compound  symmetry  system  method  remark  result
rhombohedral Y2Ru3Au  R-3m, no. 166  -  GGA-PBEsol  -  computed band-gap energy 0.0 eV
monoclinic ordered Ba0.5Sr0.5SnSe2  P2/m, no. 10  -  r²SCAN  -  volume per atom 31 Å³ per atom
tetragonal K3Tl2Br5  I4/mmm, no. 139  -  rSCAN  -  CBM effective mass 0.40 m₀
orthorhombic Ni2AgSn  Amm2, no. 38  -  SevenNet-0 (machine-learned potential)  doubtful: it relaxed to a cell whose proportions differ from the given one's by over 8%  lowest zone-centre optic mode frequency (negative when imaginary) 33.14 cm^-1
tetragonal ZrRhAl5  P4/mmm, no. 123  biaxially strained by -1.6% in the (100) plane  AM05  -  computed band-gap energy 0.0 eV
orthorhombic NbMo5  Cmmm, no. 65  -  HSEsol+SOC  -  computed band-gap energy 0.0 eV
ZnN  F-43m  on the lattice of CoN  r²SCAN  -  R(589 nm) 92.55 %; real part of the complex refractive index at 589 nm 0.276; absorption index k at 589 nm 3.631; real part of the complex refractive index at 193 nm 1.860; absorption index k at 193 nm 0.358
tetragonal Hg2Pt2Ga  P4/mbm, no. 127  -  PET-OMat-S (machine-learned potential)  without LO-TO splitting  top zone-centre optical mode 211 cm^-1